{"formula": "amorphous Ga-Zn-O with Ga:Zn = 1:5", "case": "O atom (neighbours Ga at 1.82 Å (which has 3 O), Zn at 1.93 Å (4 O), Zn at 2.09 Å (4 O); 2.88 Å from the defect) at an O vacancy (charge +1; the missing O was bonded to 1 Ga and 3 Zn; nearest metals Ga at 1.7 Å, Zn at 1.9 Å, Zn at 2.2 Å, Zn at 2.7 Å and Zn at 3.3 Å)", "xc": "LAK on r2SCAN geometries", "remark": "a learned potential made the glass; the structure isn't a minimum in HSE06; this form is never the stable one in HSE06", "s-orbital spin population in the atom's PAW sphere [electrons]": 0.004, "p-electron spin moment of the atom within its PAW sphere [electrons]": 0.076}
{"formula": "NH3(ad) on a Rh(111) slab preloaded with 1.9 C5H4Et groups per nm²", "case": "surface cell area 1.57 nm²", "xc": "optB88-vdW//rev-vdW-DF2", "remark": "the same calculation in rev-vdW-DF2 missed its lab check on clean surfaces", "surface binding energy of the adsorbate, E_b (negative if bound) [eV]": -0.72}
{"formula": "C (carbon)", "sg": "Fd-3m", "case": "under (001)[110] shear, all other stress components relaxed", "xc": "RPBE", "shear stress (true) at 20% applied shear strain [GPa]": 85.5}
{"formula": "Au adatom on Al/Au-terminated fluorite AuAl2(110)", "case": "unreconstructed", "xc": "PBEsol + transition-state theory with r2SCAN vibrations", "remark": "the same calculation in r2SCAN missed its lab check on pure metals' adatoms; may depend on the cell's size; this ideal face wouldn't be stable in equilibrium", "log₁₀(D_⊥ / cm² s⁻¹) of the defect at 300 °C, perpendicular to [-110]": -12.5}
{"formula": "gas-phase dissociation PMe2(OtBu)⁺ → PMe(OtBu)⁺ + CH3", "xc": "ωB97M-V//ωB97X-D3(BJ)", "remark": "not checked against measurements", "dissociation energy (T = 0 K) [eV]": 2.22}
{"formula": "clean RuAl(110) surface", "case": "C atom (in C8H12Pt; bonded to 3 C) of reacted Pt(MeCp)Me3 (split into C8H12Pt (on Al and Ru), CH3 (on Al and Ru) and H (on Ru)), coverage 1.00 × 10¹⁴ cm⁻²", "xc": "PBEsol ΔSCF on r2SCAN+rVV10 geometries", "remark": "its lab check passed, but had no case like this; other products may be lower", "C 1s BE (vs. E_F, one-point calibration to experiment) [eV]": 284.04}
{"formula": "amorphous HfO2 with 6.7 OH per nm²", "case": "reaction HfCl4 → HfCl3* + Cl* at a full inhibitor layer of butanethiol (bound by BuSH + OH* → C4H9S* + H2O; 3.3 per nm²), less one molecule per cell,, 1.19 nm² cell", "xc": "optB88-vdW//r2SCAN+rVV10", "remark": "not checked against measurements; one patch of a glass that a learned potential made", "E_TS relative to the separated reactants [eV]": -0.85, "transition-state energy relative to the adsorbed state [eV]": 0.86, "ΔE‡ shift of the TS level by the inhibitor (inhibited − uninhibited, best site on each) [eV]": 1.15, "energy change of reaction from isolated reactants to adsorbed products [eV]": -1.12}
{"formula": "amorphous In-Ga oxide (In:Ga = 3:1)", "case": "O atom (bonded to 2 In and 1 Ga; 2.98 Å from the defect) at an O vacancy (charge 0; the missing O was bonded to 2 In and 1 Ga; nearest metals Ga at 1.6 Å, In at 2.0 Å, In at 2.2 Å, Ga at 3.0 Å and In at 3.5 Å)", "xc": "DFT (r2SCAN)", "remark": "such values missed their lab check; a learned potential made the glass", "electric quadrupole coupling constant C_Q of the O-17 nucleus [MHz]": 6.10, "EFG asymmetry parameter η": 0.48}
{"formula": "amorphous indium gallium zinc oxide with an atomic ratio of In:Ga:Zn = 1:4:1", "case": "Ga atom (neighbours O at 1.84, 1.90, 1.94, 1.96 and 2.03 Å; nearest metal Ga at 2.92 Å; 2.51 Å from the defect) at interstitial H (charge +1; as a hydroxyl; nearest metals Ga at 2.5 Å, Ga at 2.5 Å, Ga at 2.7 Å, Ga at 2.7 Å and Ga at 2.8 Å)", "xc": "LAK ΔSCF on r2SCAN geometries", "remark": "not checked against measurements; a learned potential made the glass; without the cell's charged background, about 0.2 eV higher per unit of positive charge", "Ga 2p binding energy relative to the average for gallium in the defect-free film [eV]": 0.32}
{"formula": "gaseous Ge(OH)(Me-amd)", "case": "name: (N,N'-dimethylacetamidinato)(hydroxo)germanium", "xc": "ωB97X-D3(BJ)", "q_Hirshfeld(Ge) [e]": 0.26, "OH group charge (Hirshfeld) [e]": -0.23, "Hirshfeld charge on the N,N'-dimethylacetamidinato ligand [e]": -0.03}
{"formula": "*Ta(NH2)Cl → *Ta(HCl)(NH) on ε-TaN(10-11) (N-terminated)", "xc": "optB88-vdW//rev-vdW-DF2", "remark": "the same calculation in rev-vdW-DF2 missed its lab check", "activation barrier relative to the adsorbed reactant [eV]": 2.99}
{"formula": "(110) face of germanium with one hydrogen atom bonded to each outermost atom", "case": "recoil ejection of GeH from the surface, COM kick to GeH along the outward normal, E_recoil = 8.827 eV, 3 Ge-Ge bonds to slab, group's Ge at depth 1.26 Å from topmost atom, A_cell = 1.36 nm², T = 0 K, one run", "xc": "r2SCAN molecular dynamics", "outward normal displacement Δz of GeH at 10.6 fs [Å]": 0.500, "outward normal displacement Δz of GeH at 22.31 fs [Å]": 1.01, "outward normal displacement Δz of GeH at 35.15 fs [Å]": 1.51, "outward normal displacement Δz of GeH at 50.46 fs [Å]": 2.00, "outward normal displacement Δz of GeH at 70.26 fs [Å]": 2.53, "outward normal displacement Δz of GeH at 92.3 fs [Å]": 3.00}
{"formula": "bare NiSi(010), in the setting Pnma, whose b is the shortest axis", "case": "Cl atom (bonded to Si) of intact adsorbed SiCl4, coverage 0.89 per nm²", "xc": "RPBE ΔSCF on r2SCAN+rVV10 geometries", "remark": "not checked against measurements; the thin slab distorts; the surface is metastable, as it has a lower form; at best metastable, as a reacted form is lower; a charge-transfer final state, so the main line may lie higher", "Cl 2p3/2 core-electron binding energy shift (ΔCEBE) relative to Cl bound to Si in an isolated SiCl4 molecule once the adsorbate-free substrate's work function is added [eV]": -2.55}
{"formula": "amorphous Al2O3 with 7.2 OH per nm²", "case": "surface O atom (bonded to 3 Al, and to Al of the adsorbate; 1.6 Å below the adsorbate-free surface's top heavy atom) beside reacted AlMe3 (split into C2H6Al (on O) and CH3 (on Al)), coverage 0.90 per nm²", "xc": "HSE06 ΔSCF on r2SCAN+rVV10 geometries", "remark": "its lab check passed, but had no case like this; one small patch, and a learned potential made the glass; the surface is metastable, as it has a lower form; other products may be lower", "O 1s core-level binding energy (CLBE, from the surface's pre-adsorption vacuum level, aligned to one measured peak) [eV]": 536.17, "ΔE_B(O 1s) relative to the substrate line [eV]": 0.18}
{"formula": "Al,W-codoped polar orthorhombic Hf0.5Zr0.5O2 (Pca2₁) with 6.25% Al and 3.12% W on the cation sites", "case": "cell and ions relaxed to zero stress, single Zr15Hf14Al2WO64 SQS cell, single-domain state, 1 along the long axis, 3 along P measured from the fluorite phase", "xc": "DFT-PBEsol", "remark": "not checked against measurements", "effective piezoelectric coefficient d33,f of a clamped film along c [pm/V]": -4.88}
{"formula": "amorphous In-Zn-O with In:Zn = 1:3", "case": "Zn atom (bonded to 4 O; 2.77 Å from the defect) at an O vacancy holding two H (charge 0; as two H on metals; the missing O was bonded to 2 In and 2 Zn; nearest metals Zn at 1.9 Å, Zn at 2.3 Å, In at 2.4 Å, In at 2.6 Å and Zn at 2.7 Å)", "xc": "LAK on r2SCAN geometries", "remark": "such values missed their lab check; a learned potential made the glass; includes a lasting rearrangement of the glass", "QCC C_Q for Zn-67 [MHz]": 20.9}
{"formula": "substitutional iron (Fe_Ga) with additional hydrogen near the a-Al2O3/a-InGaZnO4 heterointerface", "case": "distance from interface 1 into the amorphous InGaZnO4: 2.3 Å", "xc": "HISS", "remark": "one site in one model; the same calculation in HSE06 missed its lab check", "thermodynamic charge-state transition energy (+2/+1) measured from the valence band top of amorphous InGaZnO4 [eV]": 1.08}
{"formula": "amorphous indium gallium zinc oxide with an atomic ratio of In:Ga:Zn = 4:2:3", "case": "O atom (bonded to 2 In, 1 Ga and 1 Zn; 2.81 Å from the defect) at an O vacancy holding one H (charge -1; as H on metal; the missing O was bonded to 3 In; nearest metals In at 1.7 Å, In at 2.1 Å, In at 2.3 Å, Ga at 3.0 Å and Zn at 3.1 Å)", "xc": "LAK on r2SCAN geometries", "remark": "such values missed their lab check; a learned potential made the glass; it may ionize in a larger cell; metals trap two of the electrons, and in HSE06 such forms are almost never as stable as charge +1", "electric quadrupole coupling constant C_Q of the O-17 nucleus [MHz]": 2.56}
{"formula": "solid C13H36Si4 (SMILES C[Si](C)(C)C([Si](C)(C)C)([Si](C)(C)C)[Si](C)(C)C)", "case": "molecular crystal, space group P213, 4 formula units per primitive cell", "xc": "PBE0-D4//rev-vdW-DF2", "remark": "the same calculation in rev-vdW-DF2 missed its lab check on differences between like compounds; melting and decomposition are ignored", "decimal logarithm of the saturated vapour pressure in Pa at 25 °C": 0.1, "decimal logarithm of the saturated vapour pressure in Pa at 75 °C": 2.3, "decimal logarithm of the saturated vapour pressure in Pa at 125 °C": 4.0, "decimal logarithm of the saturated vapour pressure in Pa at 175 °C": 5.2, "temperature at which the vapour pressure of the solid reaches 1 Torr [K]": 343}
{"formula": "gaseous PtO3⁺", "case": "doublet, cation of: platinum trioxide", "xc": "ωB97X-D3(BJ)", "zero-point energy [eV]": 0.190}
{"formula": "reaction cyclo[C(CC)CCCHCHCH]* → cyclo[C(C)CCCHCHCH]* + C* on Ru(10-15)", "xc": "harmonic transition-state theory on r2SCAN+rVV10//rev-vdW-DF2", "remark": "the same calculation in rev-vdW-DF2 missed its lab check on barriers", "lg(k_fwd/s⁻¹) at 200 °C": -2.5, "lg(k_fwd/s⁻¹) at 300 °C": 0.3, "lg(k_fwd/s⁻¹) at 400 °C": 2.2, "log10 of the backward rate constant in site⁻¹ s⁻¹ at 300 °C and unit coverages": -1.9}
{"formula": "amorphous In-Ga-Zn oxide (In:Ga:Zn = 1:2:1)", "case": "Ga atom (bonded to 4 O; 3.96 Å from the defect) at an O vacancy (charge 0; the missing O was bonded to 1 In, 1 Ga and 1 Zn; nearest metals Ga at 1.6 Å, Zn at 1.8 Å, In at 2.0 Å, Zn at 3.4 Å and Ga at 3.5 Å)", "xc": "HSE06 on r2SCAN geometries", "remark": "such values missed their lab check; a learned potential made the glass", "C_Q(⁷¹Ga) [MHz]": -11.6}
{"formula": "non-crystalline SiC hydrogenated to 42 at.% H (cell formula Si40C44H60)", "case": "reaction Si-C + H2 → Si-H + H-C of one molecule with one Si-C bond, at one 1.97 Å bond picked for a low transition state, with the attacked Si bonded to 3 C and 1 Si, and the leaving C to 2 H and 2 Si at angles of 103°, 110° and 130° to the bond", "xc": "PBE0-D3(BJ) on r2SCAN+rVV10 geometries", "remark": "the glass is a bond-switching model", "theoretical band gap at Γ of the host cell before the molecule is added [eV]": 4.57, "theoretical reactant-state energy gap of the cell at the Gamma point (molecule alongside) [eV]": 4.55, "theoretical Γ-point band gap of the cell at the transition state [eV]": 4.16, "theoretical Γ-point band gap of the product supercell [eV]": 4.63}
{"formula": "Hf0.5Zr0.5O2:Al (Pca2₁, 6.25% cation-site substitution, 1.56% of O sites vacant for charge balance)", "case": "(001) epitaxial film, biaxial strain of 0%, alloy modelled by one Hf15Zr15Al2O63 SQS, spatially uniform switching by oxygen transit through the metal planes, via Pbcm", "xc": "r2SCAN+rVV10", "V/N_cation at the transition state [Å3]": 32.55, "theoretical bandgap (at the transition state) [eV]": 3.75}